Computed values

PBEsol on HSE06 geometries predicts that a Lu–Sn defect pair (LuHf–SnHf) in monoclinic HfO2 [P2_1/c] (charge +1, spin 1, about C1 symmetry, nucleus: O with 3 Hf at 2.05 to 2.21 Å, 2.58 Å from the atom with the most spin) has a ¹⁷O A_iso of -4.99 MHz, an electron–nuclear dipolar coupling constant T for ¹⁷O (A∥ = A_iso + 2T) of -8.66 MHz, a ¹⁷O C_Q of -1.96 MHz and a spin-up minus spin-down electron count in the atom's Voronoi cell of 0.115 electrons. r2SCAN on HSE06 geometries predicts that F on O's site next to Si on Hf's site in HfZrO4 [Pc] (polar orthorhombic phase, Hf and Zr in alternate (001) planes, charge 0, spin 1/2, on the O site with 2 Hf and 1 Zr at a mean 2.11 Å, about C1 symmetry, nucleus: O with 1 Si at 1.70 Å and 2 Zr at 2.11 to 2.26 Å, 1.7 Å from the atom with the most spin) (remark: this charge is never the stable one; in a test radical the isotropic part was over 25% off the all-electron value) has a ¹⁷O A_iso of -41.8 MHz and an electron–nuclear dipolar coupling constant T for ¹⁷O (A∥ = A_iso + 2T) of -5.87 MHz.